compound, symmetry, functional, absolute value of the nuclear quadrupole coupling constant of zirconium [MHz], highest nuclear quadrupole resonance frequency of zirconium [MHz], C-site Vzz [×10²¹ V/m²], Te-site Vzz [×10²¹ V/m²], asymmetry parameter of the electric field gradient at Te
HfZrCTe, No. 160, r2SCAN, 14.7, 4.42, 0.00, 10.9, 0.00